compound	case	functional	remark	result
gaseous CoCp(CO)(py)	py: pyridine	PBE0-D3(BJ)	a ground state's spin is unsure	dipole moment 6.23 D; HOMO energy -4.78 eV; theoretical HOMO-LUMO gap 2.99 eV; zero-point energy 477.9 kJ/mol; standard entropy at 298 K 499 J/(mol K); harmonic wavenumber of the strongest infrared band 2067 cm-1
gaseous Ir(C2H4)	name: (ethylene)iridium	ωB97M-V without VV10//ωB97X-D3(BJ)	-	dipole moment 0.67 D
gaseous ZnC12H24N2S4, the monomer of Zn2(C6H12NS2)4 (C6H12NS2 has SMILES CCN(C(=S)[S-])C(C)C)	from the crystal with space group P21/c, 2 formula units per primitive cell	rev-vdW-DF2	-	dipole moment 0.15 D; lowest harmonic wavenumber 15 cm-1
gaseous CH3SiH2CH2SiH2F	-	ωB97X-D3(BJ)	-	dipole moment 1.37 D
isolated neutral P–Sb diatomic system	lowest-lying state found, taken as positive with the positive pole at Sb	scalar-relativistic r2SCAN	-	dipole moment (0.7 Å apart) 3.82 D; dipole moment (0.8 Å apart) 3.90 D; dipole moment (0.9 Å apart) 2.99 D; dipole moment (1 Å apart) 2.17 D; dipole moment (1.1 Å apart) 1.55 D; dipole moment (1.2 Å apart) 1.10 D
gaseous Te(NHMe)2	-	PBE0-D3(BJ)	-	dipole moment 1.93 D; HOMO energy -5.99 eV; theoretical HOMO-LUMO gap 5.51 eV; zero-point energy 284.1 kJ/mol; standard entropy at 298 K 369 J/(mol K); harmonic wavenumber of the strongest infrared band 474 cm-1
gaseous Al(allyl)2	name: bis(allyl)aluminium	ωB97M-V without VV10//ωB97X-D3(BJ)	-	dipole moment 0.59 D
gaseous OsO2Cl	name: chlorodioxoosmium	ωB97M-V without VV10//ωB97X-D3(BJ)	-	dipole moment 0.97 D
isolated neutral Ti–Bi diatomic system	lowest-lying state found, taken as positive with the positive pole at Bi	scalar-relativistic r2SCAN	-	dipole moment (0.3 Å apart) -2.45 D; dipole moment (0.35 Å apart) -1.05 D; dipole moment (0.4 Å apart) 2.38 D; dipole moment (0.45 Å apart) 0.42 D; dipole moment (0.5 Å apart) -4.05 D; dipole moment (0.6 Å apart) -3.91 D
isolated neutral Br–Re diatomic system	lowest-lying state found, taken as positive with the positive pole at Re	scalar-relativistic r2SCAN	-	dipole moment (0.8 Å apart) -2.48 D; dipole moment (0.9 Å apart) -1.69 D; dipole moment (1 Å apart) -0.94 D; dipole moment (1.1 Å apart) -1.94 D; dipole moment (1.2 Å apart) -1.34 D; dipole moment (1.3 Å apart) -0.89 D
isolated neutral Cu–Ag diatomic system	lowest-lying state found, taken as positive with the positive pole at Ag	scalar-relativistic r2SCAN	-	dipole moment (1.3 Å apart) -0.29 D; dipole moment (1.4 Å apart) -0.18 D; dipole moment (1.5 Å apart) -0.03 D; dipole moment (1.6 Å apart) 0.09 D; dipole moment (1.8 Å apart) 0.25 D; dipole moment (2 Å apart) 0.33 D
gaseous ReF5	name: rhenium pentafluoride	ωB97M-V without VV10//ωB97X-D3(BJ)	-	dipole moment 0.01 D
gaseous SnF(OH)	name: fluoro(hydroxo)tin	ωB97M-V without VV10//ωB97X-D3(BJ)	-	dipole moment 1.94 D
isolated neutral Ga–Hf diatomic system	lowest-lying state found, taken as positive with the positive pole at Hf	scalar-relativistic r2SCAN	-	dipole moment (2.4 Å apart) 1.41 D
gaseous [Zr(OH)4]2	-	PBE0-D3(BJ)	-	dipole moment 1.21 D; HOMO energy -8.33 eV; theoretical HOMO-LUMO gap 7.79 eV; zero-point energy 271.3 kJ/mol; standard entropy at 298 K 594 J/(mol K); harmonic wavenumber of the strongest infrared band 283 cm-1
gaseous Ga(EtCp)	-	PBE0-D3(BJ)	-	dipole moment 0.36 D; HOMO energy -6.62 eV; theoretical HOMO-LUMO gap 6.30 eV; zero-point energy 366.7 kJ/mol; standard entropy at 298 K 377 J/(mol K); harmonic wavenumber of the strongest infrared band 805 cm-1
gaseous Ir(cyclo[CH2CH2CHCHCH2CHCHCH])(acac)	acac: acetylacetonate	ωB97X-D3(BJ)	-	dipole moment 1.95 D
gaseous BF(NH2)	name: amidofluoroboron	ωB97M-V without VV10//ωB97X-D3(BJ)	-	dipole moment 2.49 D
gaseous TiCp(NH2)3	name: triamido(cyclopentadienyl)titanium	ωB97M-V without VV10//ωB97X-D3(BJ)	-	dipole moment 0.17 D
gaseous Mo(OMe)5	-	PBE0-D3(BJ)	-	dipole moment 1.13 D; HOMO energy -5.62 eV; theoretical HOMO-LUMO gap 3.47 eV; zero-point energy 550.5 kJ/mol; standard entropy at 298 K 570 J/(mol K); harmonic wavenumber of the strongest infrared band 1106 cm-1
isolated neutral Sr–Zr diatomic system	lowest-lying state found, taken as positive with the positive pole at Zr	scalar-relativistic r2SCAN	-	dipole moment (2.2 Å apart) -2.87 D; dipole moment (2.4 Å apart) -1.77 D; dipole moment (2.6 Å apart) -0.58 D
gaseous LaH2(NH2)	name: amidodihydridolanthanum	ωB97M-V without VV10//ωB97X-D3(BJ)	-	dipole moment 3.54 D
gaseous MoCl5(thf)	thf: tetrahydrofuran	PBE0-D3(BJ)	-	dipole moment 6.65 D; HOMO energy -7.20 eV; theoretical HOMO-LUMO gap 2.45 eV; zero-point energy 331.5 kJ/mol; standard entropy at 298 K 527 J/(mol K); harmonic wavenumber of the strongest infrared band 380 cm-1
gaseous LaH2(OH)	name: dihydrido(hydroxo)lanthanum	ωB97M-V without VV10//ωB97X-D3(BJ)	-	dipole moment 4.60 D
gaseous RhH(CH2CHCH2)(NH2)(CO)	-	ωB97X-D3(BJ)	-	dipole moment 1.80 D
gaseous MoPhCl5	-	PBE0-D3(BJ)	-	dipole moment 4.00 D; HOMO energy -7.75 eV; theoretical HOMO-LUMO gap 2.66 eV; zero-point energy 254.5 kJ/mol; standard entropy at 298 K 514 J/(mol K); harmonic wavenumber of the strongest infrared band 387 cm-1
gaseous TaCl3	-	PBE0-D3(BJ)	a ground state's spin is unsure	dipole moment 0.36 D; HOMO energy -5.91 eV; theoretical HOMO-LUMO gap 3.30 eV; zero-point energy 8.3 kJ/mol; standard entropy at 298 K 343 J/(mol K)
gaseous Ni(PMe3)4	-	PBE0-D3(BJ)	-	dipole moment 0.00 D; HOMO energy -4.52 eV; theoretical HOMO-LUMO gap 4.20 eV; zero-point energy 1200.1 kJ/mol; standard entropy at 298 K 764 J/(mol K); harmonic wavenumber of the strongest infrared band 943 cm-1
gaseous Sn(OAc)	name: (acetato)tin	ωB97M-V without VV10//ωB97X-D3(BJ)	-	dipole moment 0.68 D
gaseous TeH(NMe2)	-	PBE0-D3(BJ)	-	dipole moment 0.98 D; HOMO energy -6.26 eV; theoretical HOMO-LUMO gap 5.22 eV; zero-point energy 232.2 kJ/mol; standard entropy at 298 K 331 J/(mol K); harmonic wavenumber of the strongest infrared band 2967 cm-1
gaseous ZrCl3(OtBu)	-	PBE0-D3(BJ)	-	dipole moment 4.04 D; HOMO energy -8.95 eV; theoretical HOMO-LUMO gap 7.22 eV; zero-point energy 339.5 kJ/mol; standard entropy at 298 K 493 J/(mol K); harmonic wavenumber of the strongest infrared band 1072 cm-1
gaseous RuH(NHSi(OSiH3)3)(dmbd)(CO)2	dmbd: 2,3-dimethylbutadiene	ωB97X-D3(BJ)	-	dipole moment 5.32 D